Simulation summary

Calculations on the (010) surface of CdHg2S3 (space group Cc) (18.6 Å film) with PBEsol+D3(BJ) yield an ionization potential (IP) of 5.6 eV.
With DD-RSH-CAM, we obtain for neutral antisite Li on the Th sublattice (Li_Th) in Li2ThTl2S4 (space group C2/m, monoclinic) (36-atom supercell) a calculated energy separation between the highest filled and lowest empty states of 0.000 eV.
Calculations on PtTe (space group R-3m) with vdW-DF-cx yield an electronic density of states near the Fermi level (within about 0.4 eV) of 0.467 states/eV per atom.
Calculations on a Te atom occupying an In lattice site (Te_In) in CuAu-type CuInS2 (1-in-8 replacement) with r2SCAN meta-GGA yield a lattice parameter a of 3.950 angstrom, a lattice parameter c of 5.522 angstrom, a mean distance between the dopant and its 4 nearest neighbours of 2.745 angstrom and a volumetric strain based on volume per atom of 1.512 %.
Calculations on the (100) face of LaSeO3F (space group P-1, triclinic) (film thickness 9.2 Å) with r2SCAN+D3(BJ)-ATM yield a calculated bandgap energy of 4.8 eV.
With HSE12s, we obtain for the (11-20) surface of CsReCl6 (space group R-3) (14.0 Å film) a net spin moment of 0.2 μ_B/atom.
Calculations on a neutral vacancy on the Sb sublattice (V_Sb) (next to 10 Ti) in Ti10ZnSb5 (space group C2, monoclinic) (32-atom supercell) with r2SCAN meta-GGA yield a mean radial shift ⟨Δr⟩ of the defect's first neighbours (negative if inward) of -0.137 angstrom and a largest host-atom relaxation distance of 0.441 angstrom.
Calculations on a 2D form of FeWO4Cl (space group P4/nmm, tetragonal) (1L) with r2SCAN+rVV10 (remark: not the ground state) yield an ionization potential (IP) of 8.4 eV.
With r2SCAN+SOC, we obtain for a Pt atom occupying a Ni lattice site (Pt_Ni) in Sc4IrNiCu2 (space group R-3m, rhombohedral) (1-in-4 replacement) an electronic density of states near the Fermi level (within about 0.4 eV) of 0.612 states/eV per atom.
With r2SCAN+D3(BJ)-ATM, we obtain for a neutral vacancy on the Sc sublattice (V_Sc) in Sc3InS (space group Pm-3m, cubic) (40 atoms per supercell, pure elements as reference) (remark: doubtful) a defect formation enthalpy ΔHf of 1.0 eV.
With TM, we obtain for BaPdIn (space group P213, cubic) (remark: doubtful: it includes the strain energy of another functional's geometry) an E_f of -0.5 eV atom⁻¹.
With r2SCAN meta-GGA, we obtain for AgAlO2 (space group I-42d, tetragonal) a lattice parameter a of 4.981 angstrom and a lattice parameter c of 8.158 angstrom.
With DFT (PBEsol), we obtain for Ni3Ti-type ZrPt3 an E_f of -1.1 eV atom⁻¹. In experiments on it, the formation enthalpy is -552 kJ/mol (298 K).
With PBEsol+SOC, we obtain for BaPbFeNbO6 (space group F-43m, cubic) a net spin moment of 0.5 μ_B/atom.
Calculations on the (100) face of SrMgSn (space group Pnma, orthorhombic) (film thickness 8.1 Å) with r2SCAN meta-GGA yield an avg. NN distance rNN of 3.003 angstrom, a geometric slab thickness excluding atomic radii of 7.291 angstrom and a min. internuclear distance of 2.740 angstrom.
Calculations on the (001) face of PtNiZn3 (space group C2/c, monoclinic) (film thickness 8.6 Å) with vdW-DF-cx yield an electronic density of states near the Fermi level (within about 0.2 eV) of 0.401 states/eV per atom.
With DFT (PBEsol), we obtain for the (010) face of CaCuBi (space group Pnma, orthorhombic) (film thickness 6.9 Å) a CBM depth below vacuum of 3.6 eV.
Calculations on RuRh2Al3 (space group P4/mmm) with GAM yield an electronic density of states near the Fermi level (within about 0.4 eV) of 0.337 states/eV per atom.
With PET-OMAD-S (machine-learned potential), we obtain for a neutral vacancy on the Cu sublattice (V_Cu) (site 1 of 2) in Cu3AlTe4 (space group I-42m, tetragonal) (32 atoms per supercell, pure elements as reference) a defect formation enthalpy ΔHf of 0.8 eV.
Calculations on V3MoN4 (space group P-6m2, hexagonal) with RPA@r2SCAN yield an enthalpy of mixing ΔH_mix from the P-6m2 end members MoN and VN of -27.79 meV atom⁻¹.
Calculations on Ba2LaTaO6 (space group C2/m, monoclinic) with HSE06 hybrid DFT yield a volume per atom of 16 Å3/atom.
With DFT-LDA, we obtain for La2AgSi (space group P21/m) an electronic density of states near the Fermi level (within about 0.4 eV) of 0.983 states/eV per atom.
Calculations on the (010) surface of TaPt5 (space group Cmmm) (17.7 Å film) with r2SCAN meta-GGA yield an E_surf of 1.7 J/m².
Calculations on a F atom occupying an O lattice site (F_O) in Sr3MgO (space group Pm-3m, cubic) (1-in-8 replacement) with DFT (PBEsol) yield an electronic density of states near the Fermi level (within about 0.4 eV) of 0.715 states/eV per atom.
With r2SCAN meta-GGA, we obtain for Rb2ScAlF4Cl4 (space group I4/mmm, tetragonal) a mh* (harmonic average over directions) of 1.679 m0, a Voigt–Reuss–Hill shear modulus of 29.82 GPa, a VRH Young's modulus of 74.97 GPa, an enthalpy of mixing ΔH_mix from the P4/mmm end members RbScF2Cl2 and RbAlF2Cl2 of -14.36 meV atom⁻¹, a polycrystalline Poisson's ratio ν (Hill average) of 0.257 and a longitudinal acoustic velocity (polycrystalline average) of 5.492 km s⁻¹.
Calculations on WCo2Pt (space group I-4m2, tetragonal) with r2SCAN+rVV10 (remark: doubtful: it includes the strain energy of another functional's geometry) yield an E_f of -0.1 eV atom⁻¹.
With r2SCAN meta-GGA, we obtain for the (110) surface of Cu2ZrS3 (space group C2/m) (10.9 Å film) a calculated bandgap energy of 1.0 eV.
With DFT (PBEsol), we obtain for the (100) surface of Ac4CoCl5 (space group Immm) (4.0 Å film) a work function φ of 2.5 eV.
Calculations on TaWCo6 (space group Pmm2, orthorhombic) with DFT (PBEsol) yield a volume per atom of 11 Å3/atom.
Calculations on RuCo4Al4Si (space group Amm2, orthorhombic) with DFT (PBEsol) yield a calculated bandgap energy of 0.0 eV.
With LAK, we obtain for SnSi3S4Te4 (space group P1) (remark: doubtful: it includes the strain energy of another functional's geometry) an E_f of -0.4 eV atom⁻¹.
With PET-MAD-S 1.6 (machine-learned potential), we obtain for SrCaSn6 (space group R-3m, rhombohedral) a c44 of 13.04 GPa, a polycrystalline Poisson's ratio ν (Hill average) of 0.306, a longitudinal acoustic velocity (polycrystalline average) of 2.962 km s⁻¹, a shear sound speed (polycrystalline) of 1.566 km s⁻¹ and a θD from elastic constants of 170.6 K.